At the DFT-LDA level, L21 TaNi2Ga (in the HfNi2Ga lattice) shows a wavenumber of the lowest-lying optical phonon at the Brillouin zone centre (negative if imaginary) of 120.0 cm^-1.